We ran PBEsol on the (11-20) surface of wurtzite CdTe (P63mc) (4.6 Å film) and found that its surface formation energy is 0.22 J/m^2.
When PbCdSe2 (R-3m) is calculated with PET-OMAD-S (machine-learned potential), the cell volume per atom is 25.2 Å3/atom.
When HfTaSi2 (R-3m) is calculated with PBE, the electronic DOS in a window of about ±0.4 eV centered on the Fermi energy is 0.476 states/eV per atom.
When trigonal ScGe2SbS5 (#156) is calculated with GLLB-SC, the calculated band gap Eg is 1.36 eV.
When tetragonal KBiAlTaO6 (#99) is calculated with PBE, the a is 3.962 Å, the c lattice constant is 7.827 Å, the crystal density is 7.460 g cm⁻³, the average nearest-neighbor distance is 2.082 Å and the mean nearest-neighbour (NN) distance of potassium for a coordination number of 12 is 2.839 Å.
When the (1 0 0) facet of tetragonal TiVO4 (#113) (t_film = 6.8 Å) is calculated with PBEsol, the largest local spin magnetic moment μ_spin is 1.145 μB.
We ran r2SCAN on a neutral Li vacancy in CsCl-type LiHg (Pm-3m) (32-atom cell, Li-rich) and found that its defect formation enthalpy ΔHf is 1.04 eV.
When thallium incorporated on the cadmium sublattice in tetragonal Y2CdS4 (#141) (site fraction 1/4) is calculated with PBEsol, the energy of substitution is 1.07 eV.